orthorhombic AlCu2LaS4 (I222, #23) by r2SCAN shifted to the HSE06 gap → long-wavelength refractive index 2.71, optical dielectric constant 7.34, real refractive index (589 nm) 3.13, long-wavelength Δn 0.116, birefringence Δn at 589 nm 0.170, lowest photon energy with direct absorption coefficient α_dir ≥ 1 μm⁻¹ 1.80 eV
SrMnGe2S6 (C2/c) by r2SCAN+rVV10 shifted to the HSE06 gap → long-wavelength refractive index 2.35, optical dielectric constant 5.52, real refractive index (589 nm) 2.52, long-wavelength Δn 0.081, birefringence Δn at 589 nm 0.113, Abbe number 8.1